Calculated properties

Calculations on the potassium silver hafnium sulfide KAgHfS3 in P2_1/m with DFT-HSE06 yield a calculated lowest direct bandgap of 1.87 eV, a calculated fundamental gap including spin–orbit effects of 1.82 eV and a calculated lowest direct bandgap including spin-orbit interaction of 1.87 eV.

Calculations on the strontium scandium ruthenium oxide SrScRuO6 in P312 with DFT-r2SCAN yield a mean Ru spin moment together with the spin it induces in its surroundings of 0.99 μ_B.